DFT results

Calculations on a surface Mo atom (bonded to 10 Mo, and to Al of the adsorbate; 0.1 Å below the adsorbate-free surface's top heavy atom) beside intact adsorbed AlMeCl2 on clean Mo(110) surface (coverage = 0.89/nm2) with PBEsol ΔSCF on r2SCAN+rVV10 geometries (remark: its lab check passed, but had no case like this; at best metastable, as a reacted form is lower) yield a BE(Mo 3d5/2) relative to the Fermi edge with single-line experimental calibration of 227.45 eV and a Mo 3d5/2 core-level shift with respect to the substrate line of -0.45 eV.